DFT results

An O atom (bonded to 2 Ga and 1 Zn; 3.91 Å from the defect) at interstitial H (charge +1; as a hydroxyl; nearest metals Zn at 2.3 Å, Ga at 2.4 Å, Zn at 2.8 Å, Ga at 3.0 Å and Ga at 3.1 Å) in a-Ga-Zn-O (cation ratio Ga:Zn = 2:1) was studied in r2SCAN meta-GGA (remark: such values missed their lab check; a learned potential made the glass), where its quadrupole coupling C_Q of ¹⁷O equals 5.23 MHz and its field-gradient asymmetry η equals 0.08.

Within LAK on r²SCAN geometries, an O atom (bonded to 3 In and 1 Zn; 3.99 Å from the defect) at an O vacancy holding one H (charge +1; as H on metal; the missing O was bonded to 4 In; nearest metals In at 2.1 Å, In at 2.3 Å, In at 2.3 Å, In at 2.5 Å and In at 3.1 Å) in amorphous In-Ga-Zn oxide (In:Ga:Zn = 3:1:1) (remark: such values missed their lab check; a learned potential made the glass) is found to have a quadrupole coupling C_Q of ¹⁷O of 2.18 MHz.

An O atom (bonded to 2 Ga and 2 Zn; to 2 Ga and 1 Zn without the defect; 3.11 Å from the defect) at interstitial H (charge +1; as a hydroxyl; nearest metals Zn at 2.2 Å, Zn at 2.5 Å, Ga at 2.7 Å, Zn at 2.7 Å and Ga at 2.8 Å) in a-Ga-Zn-O (cation ratio Ga:Zn = 1:1) was studied in LAK on r²SCAN geometries (remark: such values missed their lab check; a learned potential made the glass; includes a lasting rearrangement of the glass), where its quadrupole coupling C_Q of ¹⁷O equals 3.81 MHz.

Within HSE06 on r²SCAN geometries, an O atom (bonded to 3 Ga; 3.23 Å from the defect) at interstitial H (charge -1; as a hydroxyl; nearest metals Ga at 2.6 Å, Ga at 2.6 Å, Ga at 2.7 Å, Ga at 2.8 Å and Ga at 3.0 Å) in a-In-Ga-O (cation ratio In:Ga = 1:5) (remark: such values missed their lab check; a learned potential made the glass; metals trap two of the electrons, and in HSE06 such forms are almost never as stable as charge +1; includes a lasting rearrangement of the glass; the sign means little, as η is near 1) is found to have a quadrupole coupling C_Q of ¹⁷O of -3.96 MHz.

Within HSE06 on r²SCAN geometries, an O atom (bonded to 3 Ga at 1.83 to 1.90 Å) in amorphous Ga2O3 (defect-free, quenched sample 7) (remark: such values missed their lab check; a learned potential made the glass) is found to have a quadrupole coupling C_Q of ¹⁷O of 4.55 MHz.

An O atom (bonded to 3 Ga and 1 Zn; 3.71 Å from the defect) at an O vacancy holding one H (charge -1; as H on metal; the missing O was bonded to 1 In, 1 Ga and 2 Zn; nearest metals Zn at 1.9 Å, Zn at 2.0 Å, Ga at 2.2 Å, In at 2.2 Å and Ga at 3.4 Å) in amorphous In-Ga-Zn-O (In:Ga:Zn = 1:4:1) was studied in HSE06 on r²SCAN geometries (remark: such values missed their lab check; a learned potential made the glass; metals trap two of the electrons, and in HSE06 such forms are almost never as stable as charge +1; includes a lasting rearrangement of the glass), where its quadrupole coupling C_Q of ¹⁷O equals 4.44 MHz.

An O atom (bonded to 1 Ga and 3 Zn; 2.63 Å from the defect) at an O vacancy holding one H (charge -1; as H on metal; the missing O was bonded to 2 Ga and 1 Zn; nearest metals Zn at 1.8 Å, Ga at 1.9 Å, Ga at 2.1 Å, Zn at 2.7 Å and Ga at 3.4 Å) in a-Ga-Zn-O (cation ratio Ga:Zn = 1:2) was studied in HSE06 on r²SCAN geometries (remark: such values missed their lab check; a learned potential made the glass; metals trap two of the electrons, and in HSE06 such forms are almost never as stable as charge +1), where its quadrupole coupling C_Q of ¹⁷O equals -1.54 MHz.

Within LAK on r²SCAN geometries, an O atom (neighbours Zn at 1.95 Å (which has 5 O), In at 2.17 Å (5 O), In at 2.20 Å (5 O), In at 2.29 Å (7 O); 2.58 Å from the defect) at interstitial H (charge -1; as H on metal; nearest metals Zn at 1.7 Å, In at 1.9 Å, In at 3.1 Å, Zn at 3.2 Å and In at 3.2 Å) in amorphous In-Ga-Zn-O (In:Ga:Zn = 4:1:1) (remark: such values missed their lab check; a learned potential made the glass; usually not the lowest form at this charge) is found to have a quadrupole coupling C_Q of ¹⁷O of 1.68 MHz and a field-gradient asymmetry η of 0.78.

Within HSE06 on r²SCAN geometries, an O atom (of a hydroxyl; neighbours Zn at 1.99 Å (which has 4 O), Zn at 2.07 Å (4 O), In at 2.17 Å (5 O); H at 1.022 Å; 1.02 Å from the defect) at interstitial H (charge +1; as a hydroxyl; nearest metals Zn at 2.4 Å, Zn at 2.5 Å, Zn at 2.5 Å, Zn at 2.6 Å and In at 2.7 Å) in a-In-Zn-O (cation ratio In:Zn = 1:5) (remark: such values missed their lab check; a learned potential made the glass) is found to have a quadrupole coupling C_Q of ¹⁷O of -3.42 MHz and a field-gradient asymmetry η of 0.45.

An O atom (bonded to 2 In and 1 Ga; 3.69 Å from the defect) at interstitial H (charge +1; as a hydroxyl; nearest metals Ga at 2.6 Å, Ga at 2.6 Å, Ga at 2.7 Å, Ga at 3.1 Å and In at 3.3 Å) in a-In-Ga-O (cation ratio In:Ga = 1:2) was studied in r2SCAN meta-GGA (remark: such values missed their lab check; a learned potential made the glass; includes a lasting rearrangement of the glass), where its quadrupole coupling C_Q of ¹⁷O equals 6.29 MHz and its field-gradient asymmetry η equals 0.24.

Within r2SCAN meta-GGA, an O atom (bonded to 2 In and 2 Ga at 1.89 to 2.29 Å) (the lower in coupling of 2 such) in a-In-Ga-O (cation ratio In:Ga = 1:1) (pristine structure from quench run 8) (remark: such values missed their lab check; a learned potential made the glass) is found to have a quadrupole coupling C_Q of ¹⁷O of -2.44 MHz and a field-gradient asymmetry η of 0.52.

An O atom (bonded to 3 In; 4.00 Å from the defect) at an O vacancy with one H 3.3 Å away (charge -1; as H on metal; the missing O was bonded to 2 Ga and 1 Zn; the metals nearest to the vacant site are Ga at 1.6 Å, In at 2.0 Å, Ga at 2.2 Å, Zn at 3.3 Å and In at 3.7 Å) in amorphous In-Ga-Zn-O (In:Ga:Zn = 10:1:1) was studied in HSE06 on r²SCAN geometries (remark: such values missed their lab check; a learned potential made the glass; it may ionize in a larger cell; metals trap two of the electrons, and in HSE06 such forms are almost never as stable as charge +1; includes a lasting rearrangement of the glass), where its quadrupole coupling C_Q of ¹⁷O equals 5.07 MHz.

Within HSE06 on r²SCAN geometries, an O atom (bonded to 1 In and 3 Zn; 2.86 Å from the defect) at an O vacancy holding one H (charge -1; as H on metal; the missing O was bonded to 1 Ga and 3 Zn; nearest metals Zn at 1.6 Å, Zn at 1.8 Å, Ga at 1.9 Å, Zn at 2.0 Å and In at 3.4 Å) in glassy InGaZnO4 (remark: such values missed their lab check; a learned potential made the glass; metals trap two of the electrons, and in HSE06 such forms are almost never as stable as charge +1) is found to have a quadrupole coupling C_Q of ¹⁷O of -1.95 MHz.

Within HSE06 on r²SCAN geometries, an O atom (bonded to 2 In and 2 Zn; 3.07 Å from the defect) at an O vacancy holding two H (charge 0; as two H on metals; the missing O was bonded to 4 Zn; nearest metals Zn at 1.9 Å, Zn at 1.9 Å, Zn at 1.9 Å, Zn at 2.2 Å and Ga at 3.5 Å) in amorphous In-Ga-Zn-O (In:Ga:Zn = 5:1:6) (remark: such values missed their lab check; a learned potential made the glass) is found to have a quadrupole coupling C_Q of ¹⁷O of -1.53 MHz.

Within r2SCAN meta-GGA, an O atom (bonded to 2 In and 2 Zn; 3.98 Å from the defect) at interstitial H (charge -1; as a hydroxyl; nearest metals Zn at 2.2 Å, Ga at 2.2 Å, In at 2.7 Å, Zn at 2.8 Å and Ga at 3.1 Å) in amorphous In-Ga-Zn oxide (In:Ga:Zn = 1:2:1) (remark: such values missed their lab check; a learned potential made the glass; metals trap two of the electrons, and in HSE06 such forms are almost never as stable as charge +1) is found to have a quadrupole coupling C_Q of ¹⁷O of -2.16 MHz and a field-gradient asymmetry η of 0.33.

Within HSE06 on r²SCAN geometries, an O atom (bonded to 3 In and 1 Ga at 1.93 to 2.26 Å) in amorphous In-Ga oxide (In:Ga = 2:1) (defect-free, quenched sample 4) (remark: such values missed their lab check; a learned potential made the glass) is found to have a quadrupole coupling C_Q of ¹⁷O of -2.35 MHz.

An O atom (bonded to 2 In and 1 Ga; to 2 In and 2 Ga without the defect; 2.43 Å from the defect) at interstitial H (charge -1; as H on metal; nearest metals In at 1.7 Å, In at 2.1 Å, In at 2.9 Å, Ga at 3.0 Å and In at 3.6 Å) in amorphous In-Ga oxide (In:Ga = 3:1) was studied in r2SCAN meta-GGA (remark: such values missed their lab check; a learned potential made the glass; usually not the lowest form at this charge; includes a lasting rearrangement of the glass), where its quadrupole coupling C_Q of ¹⁷O equals 4.35 MHz and its field-gradient asymmetry η equals 0.57.

An O atom (bonded to 3 In and 1 Zn; 2.47 Å from the defect) at an O vacancy holding one H (charge -1; as H on metal; the missing O was bonded to 3 In; nearest metals In at 1.7 Å, In at 1.9 Å, In at 2.3 Å, Zn at 3.0 Å and In at 3.8 Å) in a-In-Zn-O (cation ratio In:Zn = 5:1) was studied in r2SCAN meta-GGA (remark: such values missed their lab check; a learned potential made the glass; it may ionize in a larger cell; metals trap two of the electrons, and in HSE06 such forms are almost never as stable as charge +1), where its quadrupole coupling C_Q of ¹⁷O equals 2.08 MHz and its field-gradient asymmetry η equals 0.78.

Within HSE06 on r²SCAN geometries, an O atom (bonded to 3 In and 1 Zn at 2.07 to 2.20 Å) in amorphous In-Zn oxide (In:Zn = 1:1) (defect-free, quenched sample 5) (remark: such values missed their lab check; a learned potential made the glass) is found to have a quadrupole coupling C_Q of ¹⁷O of -2.48 MHz.

Within HSE06 on r²SCAN geometries, an O atom (bonded to 2 In and 2 Ga; 2.97 Å from the defect) (the higher in coupling of 2 such) at interstitial H (charge -1; as a hydroxyl; nearest metals Zn at 2.7 Å, Ga at 2.7 Å, Ga at 2.9 Å, In at 2.9 Å and Ga at 3.2 Å) in amorphous In-Ga-Zn-O (In:Ga:Zn = 1:3:2) (remark: such values missed their lab check; a learned potential made the glass; metals trap two of the electrons, and in HSE06 such forms are almost never as stable as charge +1) is found to have a quadrupole coupling C_Q of ¹⁷O of 1.37 MHz.

Within HSE06 on r²SCAN geometries, an O atom (bonded to 2 In and 1 Zn at 1.96 to 2.08 Å) in amorphous In-Ga-Zn oxide (In:Ga:Zn = 2:3:1) (defect-free, quenched sample 7) (remark: such values missed their lab check; a learned potential made the glass) is found to have a quadrupole coupling C_Q of ¹⁷O of 5.00 MHz.

Within LAK on r²SCAN geometries, an O atom (bonded to 4 In; 3.20 Å from the defect) at interstitial H (charge -1; as H on metal; nearest metals In at 1.9 Å, In at 2.7 Å, In at 2.9 Å, In at 3.1 Å and In at 3.2 Å) in glassy In2O3 (remark: such values missed their lab check; a learned potential made the glass; usually not the lowest form at this charge) is found to have a quadrupole coupling C_Q of ¹⁷O of 3.64 MHz.

An O atom (bonded to 3 In and 1 Zn; 2.81 Å from the defect) at an O vacancy with one H 2.8 Å away (charge -1; as H on metal; the missing O was bonded to 1 In, 1 Ga and 2 Zn; the metals nearest to the vacant site are Ga at 1.5 Å, In at 1.8 Å, Zn at 2.7 Å, Zn at 2.9 Å and Zn at 3.0 Å) in amorphous In-Ga-Zn-O (In:Ga:Zn = 3:1:2) was studied in LAK on r²SCAN geometries (remark: such values missed their lab check; a learned potential made the glass; it may ionize in a larger cell; metals trap two of the electrons, and in HSE06 such forms are almost never as stable as charge +1), where its quadrupole coupling C_Q of ¹⁷O equals -1.75 MHz.

An O atom (bonded to 2 In and 1 Zn; to 2 In and 2 Zn without the defect; 3.17 Å from the defect) at an O vacancy (charge +2; the missing O was bonded to 1 In, 1 Ga and 2 Zn; nearest metals Ga at 2.3 Å, Zn at 2.3 Å, Zn at 2.5 Å, In at 2.6 Å and Zn at 3.1 Å) in amorphous In-Ga-Zn oxide (In:Ga:Zn = 3:2:1) was studied in r2SCAN meta-GGA (remark: such values missed their lab check; a learned potential made the glass), where its quadrupole coupling C_Q of ¹⁷O equals 5.12 MHz and its field-gradient asymmetry η equals 0.21.

An O atom (bonded to 4 In; 3.09 Å from the defect) at an O vacancy holding two H (charge 0; as two H on metals; the missing O was bonded to 2 In and 2 Zn; nearest metals In at 2.1 Å, Zn at 2.3 Å, In at 2.4 Å, Zn at 2.6 Å and Zn at 3.7 Å) in amorphous In-Ga-Zn-O (In:Ga:Zn = 5:1:3) was studied in LAK on r²SCAN geometries (remark: such values missed their lab check; a learned potential made the glass), where its quadrupole coupling C_Q of ¹⁷O equals -1.86 MHz.

Within HSE06 on r²SCAN geometries, an O atom (bonded to 2 Ga and 1 Zn at 1.84 to 2.15 Å) in amorphous In-Ga-Zn oxide (In:Ga:Zn = 2:1:3) (defect-free, quenched sample 3) (remark: such values missed their lab check; a learned potential made the glass) is found to have a quadrupole coupling C_Q of ¹⁷O of -4.46 MHz.

Within r2SCAN meta-GGA, an O atom (bonded to 2 In and 2 Zn; 3.62 Å from the defect) at interstitial H (charge +1; as a hydroxyl; nearest metals Zn at 2.4 Å, In at 2.6 Å, In at 2.7 Å, Zn at 2.9 Å and Zn at 3.0 Å) in amorphous In-Ga-Zn-O (In:Ga:Zn = 1:1:2) (remark: such values missed their lab check; a learned potential made the glass) is found to have a quadrupole coupling C_Q of ¹⁷O of 1.56 MHz and a field-gradient asymmetry η of 0.80.

Within HSE06 on r²SCAN geometries, an O atom (bonded to 3 Ga at 1.87 to 1.92 Å) in a-Ga-Zn-O (cation ratio Ga:Zn = 1:5) (pristine structure from quench run 7) (remark: such values missed their lab check; a learned potential made the glass) is found to have a quadrupole coupling C_Q of ¹⁷O of 4.52 MHz.

An O atom (bonded to 3 Ga; 3.43 Å from the defect) at interstitial H (charge -1; as a hydroxyl; nearest metals Ga at 2.4 Å, Zn at 2.5 Å, Zn at 2.5 Å, Ga at 2.6 Å and Ga at 2.7 Å) in amorphous Ga-Zn oxide (Ga:Zn = 5:1) was studied in HSE06 on r²SCAN geometries (remark: such values missed their lab check; a learned potential made the glass; metals trap two of the electrons; includes a lasting rearrangement of the glass), where its quadrupole coupling C_Q of ¹⁷O equals 4.99 MHz.